DFT results

Compound & Space group & System & Method & Remark & Result \\
\hline
TiSSe & - & Fe substituting for Ti in a sheet, 14.3% Fe & PBEsol & doubtful & electron affinity 5.75 eV \\
LiAg2 & #164 & - & PBE & - & lowest optical phonon at the zone centre (negative if imaginary) 52.64 cm⁻¹ \\
Sr2ZrRuO6 & #87 & substitutional F impurity at the O site (F_O) (6-fold site), 8.33% F doping & r²SCAN & - & lattice constant a 5.717 Å; lattice constant c 8.075 Å; mean distance from the doped site to its 2 nearest neighbours 2.154 Å; change in volume per atom 1.176 % \\
WMoSeTe3 & #156 & neutral Te-site vacancy (V_Te) (site 3 of 3), relative to the pure elements, supercell of 24 atoms & PBE & doubtful: it includes the strain energy of another functional's geometry & defect formation energy 2.10 eV \\